First-principles data

* S6SnTiZr (P3m1), neutral Sn(i) defect, 36-site supercell: r2SCAN+D3(BJ) largest host-atom relaxation distance 0.471 Å
* BaBi3Pd2 (R-3m), neutral H(i) defect, 24-site supercell: r2SCAN meta-GGA largest host-atom relaxation distance 0.173 Å